Formula	Case	Theory	Remark	log₁₀ of the net reaction rate per surface site (s⁻¹) at 150 °C, side reactions ignored	log₁₀ of the net reaction rate per surface site (s⁻¹) at 250 °C, side reactions ignored	log₁₀ of the net reaction rate per surface site (s⁻¹) at 350 °C, side reactions ignored
bare noncrystalline HfO2	reaction Ru(tmm)(CO)3 → Ru(tmm)(CO)2* + CO (Ru(tmm)(CO)3 = tricarbonyl(trimethylenemethane)ruthenium) at a full inhibitor layer of (dimethylamino)trimethylsilane (bound by SiMe3(NMe2) → SiC3H9* + C2H6N*; 0.8 per nm²), A = 1.19 nm², P = 10 Pa	transition-state theory on ωB97M-V//r2SCAN+rVV10	not checked against measurements; one patch of a glass that a learned potential made; with estimated vibrations	-8.0	-6.7	-5.7